DFT results

Task: estimate the LAK result for Ge6SnSe8 (R-3).
Answer: electron effective mass 0.63 m_0

Task: estimate the PBEsol result for tetragonal CdB2O4 (cadmium metaborate) (I4/m).
Answer: electron effective mass 0.58 m_0

Q: What does PBEsol give for rhombohedral RbYO2 (R-3m) (+2.25% [11-20]/[1-100] shear strain) (remark: doubtful)?
A: The electron effective mass is 0.58 m_0.

Q: What does r2SCAN+D4 give for delafossite LaCuO2 (R-3m) ((10-10) biaxial strain, ε_∥ = +1.6%, ε_⊥ = 0) (remark: doubtful)?
A: The electron effective mass is 0.79 m_0.

Q: What does r2SCAN give for monoclinic Na2HfCl4Br2 (C2/m) (remark: doubtful)?
A: The electron effective mass is 2.36 m_0.

Task: estimate the EV93 result for monoclinic NaIn2Br3 (C2/m) (50% unlike-species pairs, C2 ordering).
Answer: electron effective mass 0.47 m_0

Q: What does r2SCAN give for Sr2HfPtO6 (Fm-3m) (remark: doubtful)?
A: The electron effective mass is 0.46 m_0.

Q: What does r2SCAN give for rhombohedral PbZnSSe (R3m) (keeping the HgZnSSe lattice)?
A: The electron effective mass is 0.70 m_0.

Q: What does r2SCAN give for rhombohedral CuGaSi2O6 (R3) (biaxial ε_∥ = +2%, (0001) plane)?
A: The electron effective mass is 0.36 m_0.

Task: estimate the WC result for orthorhombic PbCd3SeTe3 (Pmm2).
Answer: electron effective mass 0.25 m_0

Q: What does AM05 give for LiCa2AgCl6 (R3) (+2% biaxial strain in the (0001) plane)?
A: The electron effective mass is 0.53 m_0.

Q: What does PBEsol give for orthorhombic IrAsTe (Pca2_1) (ε_[010] = -1.5%, uniaxial)?
A: The electron effective mass is 0.64 m_0.

Task: estimate the r2SCAN result for WO3 (Pm-3m) (remark: doubtful).
Answer: electron effective mass 0.26 m_0
Experimentally, WO3 (P21/c) has an electron mass of 0.9 m_e (298 K, approximate value).

Q: What does r2SCAN+rVV10 give for C14H10N4O4 (P-1) (at 0.5 GPa)?
A: The electron effective mass is 3.22 m_0.

Q: What does HSE06 give for trigonal HgCd5S4Te2 (P3m1)?
A: The electron effective mass is 0.11 m_0.

Task: estimate the rev-vdW-DF2 result for trigonal In4Ga2Se5S (P3m1) (external pressure of 8 GPa) (remark: doubtful).
Answer: electron effective mass 0.09 m_0

Task: estimate the r2SCAN+rVV10 result for rhombohedral Sc4Al3N7 (R3m).
Answer: electron effective mass 0.40 m_0

Q: What does SCAN give for LaNbO4 (I41/amd)?
A: The electron effective mass is 1.08 m_0.

Task: estimate the PBEsol result for orthorhombic ScOI (scandium oxyiodide) (Pmmn).
Answer: electron effective mass 1.30 m_0

Q: What does PBEsol give for orthorhombic tantalum(V) nitride (ε_[001] = -3%, uniaxial)?
A: The electron effective mass is 0.41 m_0.

Task: estimate the r2SCAN+D3(BJ) result for monoclinic C7H11NO4 (P2_1) (external pressure of 4 GPa) (remark: doubtful: two programs disagree under rVV10).
Answer: electron effective mass 3.93 m_0

Task: estimate the r2SCAN+D4 result for rhombohedral CaZnAsI (R-3m) (+3.6% [1-100]/[0001] shear strain).
Answer: electron effective mass 0.15 m_0

Q: What does PBEsol give for tetragonal KNbO3 (potassium niobate) (P4mm) ((110) biaxial strain, ε_∥ = +2%, ε_⊥ = 0) (remark: doubtful)?
A: The electron effective mass is 0.40 m_0.

Q: What does PBEsol give for monoclinic nickel tungstate (biaxial ε_∥ = +2%, (010) plane) (remark: doubtful: the gap is so narrow that the bands may be inverted)?
A: The electron effective mass is 0.81 m_0.

Q: What does HSE06 give for tetragonal NaGaGeSe4 (I-4) (remark: doubtful)?
A: The electron effective mass is 0.29 m_0.

Q: What does TPSS give for cinnabar (HgS) (P3221) (at 1 GPa)?
A: The electron effective mass is 0.68 m_0.
Measurements on HgS (sphalerite, F-43m) at ambient pressure find an electron mass of 0.045 m_e.

Q: What does rev-vdW-DF2 give for beta-lead(II) oxide (Pbcm) ((100) biaxial strain, ε_∥ = +3.6%, ε_⊥ = 0)?
A: The electron effective mass is 0.37 m_0.

Q: What does HSE06+D3 give for triclinic C4Br4S3 (P-1) (external pressure of 1 GPa)?
A: The electron effective mass is 1.48 m_0.

Q: What does HSE06 give for gahnite (zinc aluminate) (+3% [001]/[110] shear strain)?
A: The electron effective mass is 0.37 m_0.

Task: estimate the TPSS result for rhombohedral Mg2ZrGeO6 (R3).
Answer: electron effective mass 1.03 m_0

Q: What does mBEEF give for LaLuTa2N4O2 (Fmm2)?
A: The electron effective mass is 0.46 m_0.

Task: estimate the r2SCAN result for marcasite FeS2 (Pnnm) (-1.2% uniaxial strain along [010]).
Answer: electron effective mass 1.57 m_0